| compound | case | method | remark | ΔE of dissociation at 0 K [eV] |
|---|---|---|---|---|
| gas-phase dissociation Fe(CO)4(CNMe)⁻ (in loosely held pieces) → Fe(CO)4 + CNMe⁻ (as loosely held pieces) | CNMe: methyl isocyanide | ωB97M-V//ωB97X-D3(BJ) | not checked against measurements; far from the other functionals; the double hybrid and the other functionals disagree; a ground state's spin is unsure | 2.58 |
| the gas-phase dissociation IrH(PF3)2⁻ → Ir(PF3)2⁻ + H | - | ωB97M-V//ωB97X-D3(BJ) | not checked against measurements | 2.69 |
| the gas-phase dissociation GeCl(OH)2⁺ → Ge(OH)2⁺ + Cl | - | ωB97M-V//ωB97X-D3(BJ) | not checked against measurements | 3.52 |
| the gas-phase dissociation NiHI⁻ → NiI⁻ + H | - | ωB97M-V//ωB97X-D3(BJ) | not checked against measurements; a ground state's spin is unsure | 3.50 |
| anion dissociation (SiH3(NCO)⁻ → SiH2(NCO)⁻ + H, gas phase) | - | ωB97M-V//ωB97X-D3(BJ) | not checked against measurements; the ion is at best metastable | 1.59 |
| gas-phase dissociation ZnH(OtBu)⁺ → ZnH + OtBu⁺ (rearranged) | - | ωB97M-V//ωB97X-D3(BJ) | not checked against measurements; unsure, as CCSD(T) disagrees | 0.74 |
| the gas-phase dissociation dmp⁺ (rearranged) → CH2NMe2⁺ + C2H4 | parent molecule: 3-dimethylaminopropyl radical | ωB97M-V//ωB97X-D3(BJ) | not checked against measurements | 1.17 |
| gas-phase dissociation PdCp(allyl)⁻ (rearranged) → Pd(allyl)⁻ (rearranged) + Cp | - | ωB97M-V//ωB97X-D3(BJ) | not checked against measurements | 2.75 |
| gas-phase S-loss channel [CS2]⁺ → [CS]⁺ + S | - | ωB97M-V//ωB97X-D3(BJ) | not checked against measurements | 6.10 |
| the gas-phase dissociation (SiMe2OMe)2O⁻ (in loosely held pieces) → CH3Si(O)(CH3)OCH3⁻ + SiMe2(OMe) | parent molecule: 1,3-dimethoxytetramethyldisiloxane | ωB97M-V//ωB97X-D3(BJ) | not checked against measurements; the ion is at best metastable | 2.61 |
| CF2 neutral loss (C2F3I⁻ → CFI⁻, gas phase) | parent molecule: trifluoroiodoethylene | ωB97M-V//ωB97X-D3(BJ) | not checked against measurements | 3.08 |
| fragmentation of gas-phase MoCl(CO)5⁺ to CO⁺ and neutral MoCl(CO)4 | - | ωB97M-V//ωB97X-D3(BJ) | not checked against measurements; far from the other functionals | 7.61 |